DFT results

Calculations on LaHfRh2 (P4/mmm) with hybrid DFT (HSE06) yield a lowest zone-centre optic mode frequency (negative when imaginary) of 58.50 1/cm.

With DFT-PBEsol, we obtain for LiSc2TaO6 (R3) a lowest zone-centre optic mode frequency (negative when imaginary) of 158.8 1/cm, an average high-frequency dielectric constant of 4.518, a polarization-averaged long-wavelength refractive index of 2.125 and a birefringence Δn (ne − no) of -0.067.

Calculations on Ca2AuO2Br (R-3m) with DFT-PBEsol yield a lowest zone-centre optic mode frequency (negative when imaginary) of 70.68 1/cm, an average high-frequency dielectric constant of 4.409, a mean phonon thermal conductivity κph at a temperature of 300 K of 4.050 W/(m K), a phonon thermal conductivity κph in the plane normal to c at 300 K of 4.680 W/(m K), a phonon thermal conductivity along the c-axis at 300 K of 2.790 W/(m K) and an average κL at 300 K (isotopically pure) of 4.080 W/(m K).

Calculations on ScNi2Pb (Fm-3m) with DFT-PBEsol yield a lowest zone-centre optic mode frequency (negative when imaginary) of 93.28 1/cm.